DFT results

formula	system	method	remark	isotropic ¹¹⁵In hyperfine coupling [MHz]	principal ¹¹⁵In hyperfine value (smallest in size) [MHz]	principal ¹¹⁵In hyperfine value (middle in size) [MHz]	principal ¹¹⁵In hyperfine value (largest in size) [MHz]
amorphous InGaZnO4 of low density (5.53 g/cm³)	In atom (neighbours O at 2.03, 2.04, 2.06 and 2.09 Å; nearest metal Ga at 3.37 Å; 2.83 Å from the defect) at an O vacancy (charge +1; the missing O was bonded to 3 In and 1 Zn; nearest metals In at 1.9 Å, Zn at 2.2 Å, In at 2.5 Å, In at 2.8 Å and In at 2.9 Å)	HSE06 on r2SCAN geometries	not checked against measurements; a learned potential made the glass; this method's Ga and In couplings were 30 to 70% too small in two measured radicals; the isotropic part lacks core polarization; this form is never the stable one in HSE06	193	189	189	200